First-principles data

When Nb2PtAl3 (P63/mmc) is calculated with PET-OMat-S (machine-learned potential), the wavenumber of the lowest-lying optical phonon at the Brillouin zone centre (negative if imaginary) is 78.91 1/cm.